DFT results

When RuCo4Al5 (Cmmm, #65) (biaxial ε_∥ = -2.4%, (001) plane) is calculated with DFT-r2SCAN, the electronic DOS in a window of about ±0.2 eV centered on the Fermi energy is 0.292 states/eV per atom and the average in-plane normal stress (+ tensile, − compressive) is -10.24 GPa.